Task: estimate the PBE+D3(BJ) result for a two-dimensional structure of SnPtS₄ (C2/m, monoclinic) (layer count 2).
Answer: cleaving energy 0.37 J/m^2

Q: What does GGA-PBE give for ordered Mg₀.₂₅Zn₀.₇₅S₀.₇₅Te₀.₂₅ (Amm2, orthorhombic)?
A: The hole effective mass (harmonic mean over directions) is 0.290 m_0, the Hill-averaged shear modulus GH is 25.60 GPa, the VRH Young's modulus is 66.86 GPa, the highest Γ-point phonon frequency of the simulation cell is 311.7 cm^-1, the energy relative to the composition-weighted average of Zn₄S₃Te and Mg₄S₃Te in their Amm2 forms is -31.60 meV atom⁻¹ and the νH is 0.306.

Q: What does LDA give for a two-dimensional structure of monoclinic gallium telluride (1-layer-thick film)?
A: The CBM depth below vacuum is 3.73 eV.

Q: What does PBE+D3(BJ) give for a neutral Cu interstitial in Al₂Cu (P3̄m1, trigonal) (27 atoms per supercell)?
A: The DOS within ~0.4 eV of EF is 0.271 states/eV per atom.

Q: What does HSE06@PBE give for the (010) surface of BeHgZnTe3 (Cm) (6.4 Å film)?
A: The computed VBM–CBM gap is 2.30 eV.

Q: What does GGA-PBEsol give for cotunnite-type calcium hydride (010) (Pnma, orthorhombic) (thickness t = 5.3 Å)?
A: The CBM depth below vacuum is 1.15 eV.

Q: What does GGA-PBEsol give for Ca₂SbCl (P3m1, trigonal)?
A: The computed VBM–CBM gap is 1.33 eV.

Q: What does PW91 give for NiFe (112̄0) (R3̄m, rhombohedral) (thickness t = 8.8 Å)?
A: The computed VBM–CBM gap is 0.00 eV.

Q: What does GGA-PBEsol give for Mn substituting for Mo in TaMoN2 (P-3m1) (1 in 9)?
A: The DOS within ~0.4 eV of EF is 0.357 states/eV per atom, the spin polarization near EF is 4.75 %, the total spin magnetic moment of the cell is 3.24 Bohr magnetons and the largest on-site spin moment is 3.017 Bohr magnetons.

Task: estimate the GGA-PBEsol result for Se replacing N (next to 6 Sc) in YSc₂N₃ (P4/mmm, tetragonal) (16.7% Se doping).
Answer: computed E_gap (HOMO-LUMO) 0.000 eV

Task: estimate the GGA-PBEsol result for Sr4HfTiNb2O12 (I4/mmm) (remark: doubtful: the cell and its end members may not have kept one structure).
Answer: energy relative to the composition-weighted average of Sr₂TiNbO₆ and Sr₂HfNbO₆ in their P4/mmm forms -0.802 meV atom⁻¹

Task: estimate the PW91 result for a slab model of the (101) surface of SrNi₂As₂ (roughly 8 angstroms thick, using the ordered phase's crystallographic axes, outermost arsenic atoms replaced by germanium).
Answer: DOS within ~0.2 eV of EF 0.486 states/eV per atom